r²SCAN run on ZrNbC2 (R-3m), (11-20) surface, 8.0 Å film finished: work function = 3.42 eV
r²SCAN+rVV10 run on Au1 Ni1 Sn1, (001)-oriented film, ca. 12 Å thick, outermost tin exchanged for antimony finished: work function = 4.78 eV
PBE run on Ba1 Pb1(010) slab (Cmcm), 12.9 Å thick layer finished: work function = 2.07 eV
LDA run on Fe1 Ni1(10-10) slab (R-3m), 5.0 Å thick layer finished: work function = 4.63 eV
PBE run on CoAl (R-3m), (10-10) surface, 5.4 Å film finished: work function = 4.00 eV
PBE run on Cr1 Si4 W1(100) slab (Cmmm), 4.5 Å thick layer (remark: doubtful) finished: work function = 4.33 eV
LDA run on ordered Hf0.25Ti0.75N(010) slab (C2/m), 7.6 Å thick layer finished: work function = 3.50 eV
HSE06 run on Li1 Sb1 Te2(100) slab (P-421m), 3.7 Å thick layer (remark: doubtful) finished: work function = 5.11 eV
PBEsol run on Ga3 Ti1, (100)-oriented film, ca. 8 Å thick, outermost gallium exchanged for silicon finished: work function = 4.49 eV
r²SCAN run on Hf1 N3 Zr2(110) slab (I4/mmm), 9.1 Å thick layer finished: work function = 1.94 eV
r²SCAN run on Cd1 Hf1, (110)-oriented film, thickness ≈ 9 Å, indexed as {100} in the underlying cubic cell, Tl substituted for the outermost Cd finished: work function = 4.01 eV
PBE run on Mo1 Ru1(11-20) slab (P-6m2), 4.2 Å thick layer finished: work function = 4.06 eV
r²SCAN run on C1 Cr1 Mo1 N1(11-20) slab (P3m1), 5.6 Å thick layer (remark: doubtful) finished: work function = 4.18 eV
PBE run on Mg1 Na2 Pb1(10-10) slab (P63/mmc), 17.8 Å thick layer finished: work function = 3.34 eV
HSEsol run on Bi1 S3 Sb1, Pb_Bi in a sheet, substituted fraction x = 1/4 finished: work function = 6.31 eV
PBEsol run on Mg4Ni3 (C2/m), (110) surface, 11.4 Å film finished: work function = 3.65 eV
PBE run on WPt3 (I4/mmm), (100) surface, 3.9 Å film finished: work function = 5.50 eV
r²SCAN+D3(BJ)-ATM run on C3 Ta2 Zr1(100) slab (P21/m), 11.1 Å thick layer finished: work function = 3.49 eV
PBEsol run on HfSn2, (0001) film, about 13 Å thick finished: work function = 3.93 eV
PBEsol run on TaNbP2 (Imm2), (010) surface, 8.3 Å film finished: work function = 4.79 eV
LDA run on Ag1 Al2 Co1(110) slab (P4/mmm), 8.1 Å thick layer finished: work function = 4.76 eV
PBE run on Fe1 Ni3, (111)-oriented film, ~8 Å thick finished: work function = 5.01 eV
PBEsol run on C1 Nb2(11-20) slab (P-3m1), 7.8 Å thick layer finished: work function = 3.47 eV
PBE run on Al2 Ba3 Si2(010) slab (Immm), 10.0 Å thick layer finished: work function = 1.16 eV